DFT results

monoclinic Al2O3 (Cc, #9); r²SCAN+rVV10; density 2.71 g/cm³; energy above competing phases 234 meV/atom; cohesive energy 6.34 eV/atom [measured: Al2O3 (phase not stated): density = 3.98 g/cm³, cohesive energy = 3081.9 kJ/mol, or 6.3883 eV per atom (atomization enthalpy from thermochemical formation enthalpies)]
SmMgIn (P-62m); r²SCAN; density 6.08 g/cm³; energy above competing phases -96 meV/atom; states at Fermi level 0.13 per eV per atom
orthorhombic Ba3Ge5 (Cmcm, #63); r²SCAN; density 5.51 g/cm³; energy above competing phases 13 meV/atom; cohesive energy 3.83 eV/atom; states at Fermi level 0.44 per eV per atom
Pd2AuTe6 (P-31m); r²SCAN+rVV10; density 8.72 g/cm³; energy above competing phases 6 meV/atom; cohesive energy 3.33 eV/atom; states at Fermi level 0.55 per eV per atom
M'-type TaLuO4; r²SCAN; density 9.74 g/cm³; energy above competing phases -63 meV/atom; cohesive energy 7.43 eV/atom [measured: TaLuO4 (phase not stated): density = 9.75 g/cm³]
tetragonal PtPb2O6 (P4_2/mnm, #136); r²SCAN; density 10.02 g/cm³; energy above competing phases 38 meV/atom; cohesive energy 4.00 eV/atom
rhombohedral Sn2Te3 (R-3m, #166); rev-vdW-DF2; density 6.50 g/cm³; energy above competing phases 33 meV/atom; states at Fermi level 0.50 per eV per atom
cubic TaO (Pm-3m, #221); GGA-PBEsol; density 13.33 g/cm³; energy above competing phases -11 meV/atom; states at Fermi level 0.31 per eV per atom
tetragonal NiZrGe2 (P4/nmm, #129); r²SCAN; density 7.58 g/cm³; energy above competing phases 48 meV/atom; cohesive energy 5.11 eV/atom; states at Fermi level 0.55 per eV per atom
L12 Rh3Zr, spin-restricted; r²SCAN; density 10.95 g/cm³; cohesive energy 6.24 eV/atom; states at Fermi level 0.811 per eV per atom
cubic NiGe (Pm-3m, #221); r²SCAN; density 8.63 g/cm³; energy above competing phases 305 meV/atom; cohesive energy 4.21 eV/atom; states at Fermi level 0.46 per eV per atom
Ba4Ti6Si4O25 (C2/m); r²SCAN+U; density 4.34 g/cm³; energy above competing phases 61 meV/atom; states at Fermi level 0.20 per eV per atom
rhombohedral VZn12Cd3Se16 (R3m, #160); r²SCAN; density 5.27 g/cm³; energy above competing phases 48 meV/atom; cohesive energy 2.86 eV/atom
Ba2AgO2Cl2 (I4/mmm); r²SCAN+rVV10; density 5.47 g/cm³; energy above competing phases -47 meV/atom; cohesive energy 4.59 eV/atom; states at Fermi level 0.10 per eV per atom
hexagonal Lu (P6_3/mmc, #194); r²SCAN+rVV10; density 10.09 g/cm³; energy above competing phases 0 meV/atom; cohesive energy 4.59 eV/atom; states at Fermi level 0.81 per eV per atom [measured: density = 9.84 g/cm³ (α, hcp, 293 K), cohesive energy = 427.4 kJ/mol (heat of sublimation)]
hexagonal In3CuZr5 (P-62m, #189); r²SCAN; density 7.43 g/cm³; energy above competing phases 36 meV/atom; cohesive energy 4.73 eV/atom; states at Fermi level 0.82 per eV per atom